Computed values

| Compound | System | Functional | Remark | Result |
|---|---|---|---|---|
| surface reaction Al(C2H5)Br2_ads → Al(C2H5)Br_ads + Br_ads on Al3Sc(111), Al/Sc termination | - | harmonic transition-state theory on rev-vdW-DF2 | this method missed its lab check on barriers | log10(k_1/s⁻¹), forward step, T = 200 °C 11.5; log10(k_1/s⁻¹), forward step, T = 300 °C 11.7; log10(k_1/s⁻¹), forward step, T = 400 °C 11.9; base-10 logarithm of the per-site reverse rate constant in s⁻¹ at 300 °C and unit coverages 10.6; log10 of the reaction probability per incident gas molecule at 300 °C 0.0 |
| Sb on W's site in free-standing monolayer 2H-WS2 | - | r2SCAN+rVV10 + spin-orbit coupling | such values missed their lab check | (1−/2−) charge transition level above the VBM 2.29 eV; (1−/2−) charge transition level below the CBM -0.58 eV; vacuum-referenced (-1/-2) charge transition level -3.43 eV |
| arsenic-substituted Al0.67Sc0.33N in the wurtzite structure at an anion-site concentration of 2.08% | stress-free, Al32Sc16N47As SQS supercell, one configuration | r2SCAN+rVV10 | - | √(C_33^D/ρ) 8.80 km s⁻¹ |
| wurtzite-type GaN with scandium substituted on 8.33% of the cation sites | (0001) thin film under +1% biaxial strain, one quasirandom Ga44Sc4N48 supercell, monodomain state | DFT (r2SCAN) | the same calculation in r2SCAN+rVV10 missed its lab check | effective thin-film piezoelectric coefficient d33,f (substrate-clamped, along the surface normal) 3.32 pm/V |